Computed values

With PBE, we obtain for Ti4Ni3PtSi4 [P-43m] (remark: doubtful) a mh* (harmonic average over directions) of 0.923 m_0. With r²SCAN+D3(BJ), we obtain for monoclinic WMoTeSSe₂ [Pm] a mh* (harmonic average over directions) of 0.990 m_0 and a mixing enthalpy with respect to Pm WMoS₂Se₂ and Pm WMoTe₂Se₂ of 12.29 meV per atom. Calculations on rhombohedral indium gallium aluminum sulfide (InGaAl₂S₆) [R3] with PBEsol yield a mh* (harmonic average over directions) of 0.632 m_0, a modulus of rigidity (Hill average) of 42.27 GPa, a VRH Young's modulus of 110.2 GPa, a maximum zone-centre phonon frequency ω_max of the modelled cell of 378.9 cm-1, a mixing enthalpy with respect to R3c GaAlS₃ and R3c InAlS₃ of 4.343 meV per atom and an isotropic Poisson ratio (VRH) of 0.304. With r2SCAN, we obtain for monoclinic SnGe₂SiO₈ [P2] (remark: doubtful) a mh* (harmonic average over directions) of 2.061 m_0. With PBE+D3(BJ), we obtain for a sheet of Zr3S4Se2 [C2/m] (2 layers) a mh* (harmonic average over directions) of 0.219 m_0. With rVV10, we obtain for orthorhombic GeWO₅ [Pmma] (remark: doubtful: the gap is so narrow that the bands may be inverted) a mh* (harmonic average over directions) of 2.416 m_0. With r2SCAN, we obtain for TaNb5O15 [P1] a mh* (harmonic average over directions) of 2.001 m_0 and a mixing enthalpy with respect to Cm Ta₂O₅ and Cm Nb₂O₅ of -1.978 meV per atom. With LDA, we obtain for rhombohedral ordered AlAs₀.₅Sb₀.₅ [R3m] a mh* (harmonic average over directions) of 0.187 m_0. Calculations on triclinic hafnium titanium zirconium oxide (HfTiZr₂O₈) [P1̄] with LAK yield a mh* (harmonic average over directions) of 2.159 m_0. Calculations on cubic Ca₆N₂BiSb [Fm3̄m] with optB88-vdW yield a mh* (harmonic average over directions) of 0.137 m_0, a modulus of rigidity (Hill average) of 49.44 GPa, a VRH Young's modulus of 115.5 GPa, a maximum zone-centre phonon frequency ω_max of the modelled cell of 434.7 cm-1, a mixing enthalpy with respect to Pm3̄m Ca₃NBi and Pm3̄m Ca₃NSb of 0.917 meV per atom and an isotropic Poisson ratio (VRH) of 0.168. Calculations on monoclinic ordered Sn₀.₇₅Ge₀.₂₅Se₂ [P2/m] with revPBE+D3(BJ) (remark: doubtful) yield a mh* (harmonic average over directions) of 0.446 m_0. With PBEsol, we obtain for Hg2AlIn3Se8 [C2] a mh* (harmonic average over directions) of 0.221 m_0 and a mixing enthalpy with respect to I4̄ HgIn₂Se₄ and I4̄ HgAl₂Se₄ of 1.319 meV per atom. Calculations on triclinic ordered TiBr₁.₅Cl₂.₅ [P1] with vdW-DF-cx (remark: doubtful) yield a mh* (harmonic average over directions) of 3.545 m_0. With rev-vdW-DF2, we obtain for an atomically thin sheet of rhombohedral cadmium(II) chloride (CdCl₂) [R3̄m] (3-layer-thick film) (remark: doubtful) a mh* (harmonic average over directions) of 4.486 m_0. Calculations on BaSrTi2O6 [Fm-3m] with PBE (remark: doubtful) yield a mh* (harmonic average over directions) of 1.142 m_0. With r²SCAN+D3(BJ), we obtain for an atomically thin sheet of monoclinic Hf₃ZrS₅Se₃ [Pm] (2-layer-thick film) a mh* (harmonic average over directions) of 0.227 m_0. With PBEsol, we obtain for orthorhombic Ga₂Al₂Sb₃As [Fmm2] (remark: doubtful: the gap is so narrow that the bands may be inverted) a mh* (harmonic average over directions) of 0.103 m_0. Calculations on an atomically thin sheet of trigonal ordered GaTe₀.₅Se₀.₅ [P3m1] (4-layer-thick film) with PBE+D4 yield a mh* (harmonic average over directions) of 1.562 m_0. With LDA (VWN), we obtain for monoclinic WMoS₂Se₂ [Cm] a mh* (harmonic average over directions) of 0.871 m_0. With MS2, we obtain for rhombohedral lutetium aluminum gallium oxide (Lu₄AlGa₃O₁₂) [R3] a mh* (harmonic average over directions) of 1.892 m_0. With PBEsol, we obtain for monoclinic Cd₂GeSiO₆ [P2₁/c] a mh* (harmonic average over directions) of 1.541 m_0. With rev-vdW-DF2, we obtain for a sheet of Sn2BiNbO6 [R3] (2 layers) a mh* (harmonic average over directions) of 0.741 m_0. Calculations on monoclinic TaNb₃N₄O₄ [Cm] with PBEsol (remark: doubtful) yield a mh* (harmonic average over directions) of 1.199 m_0. With AM05, we obtain for Al5GaAs4Sb2 [P1] a mh* (harmonic average over directions) of 0.188 m_0 and a mixing enthalpy with respect to Imm2 Ga₃As₂Sb and Imm2 Al₃As₂Sb of 3.712 meV per atom. With PBEsol, we obtain for monoclinic MgCdCu₄Si₂Se₈ [Pm] a mh* (harmonic average over directions) of 0.281 m_0 and a mixing enthalpy with respect to Pmn21 MgCu₂SiSe₄ and Pmn21 CdCu₂SiSe₄ of 0.135 meV per atom. Calculations on Ba4HfTiZr2O12 [I4/mmm] with r2SCAN (remark: doubtful) yield a mh* (harmonic average over directions) of 1.260 m_0. Calculations on a sheet of β-GaS [P63/mmc] (2 layers) with r²SCAN+D3(BJ) yield a mh* (harmonic average over directions) of 3.106 m_0. With LDA, we obtain for monoclinic ordered GaSe₀.₅S₀.₅ [C2/m] a mh* (harmonic average over directions) of 0.294 m_0. Calculations on monoclinic W₂MoS₃Se₃ [Cm] with PBE+D3(BJ) yield a mh* (harmonic average over directions) of 0.755 m_0. Calculations on Ti3Pt3Ge2Si [I-4m2] with PBE yield a mh* (harmonic average over directions) of 0.686 m_0, a modulus of rigidity (Hill average) of 61.99 GPa, a VRH Young's modulus of 164.3 GPa, a single-crystal elastic constant C11 of 252.3 GPa and a single-crystal elastic constant C12 of 87.18 GPa. Calculations on trigonal magnesium cadmium zinc selenide (Mg₃CdZn₄Se₈) [P3m1] with revPBE+D3(BJ) yield a mh* (harmonic average over directions) of 0.338 m_0. Calculations on monoclinic ordered Mg₀.₂₅Zn₀.₇₅O [Pm] with PBEsol yield a mh* (harmonic average over directions) of 0.663 m_0.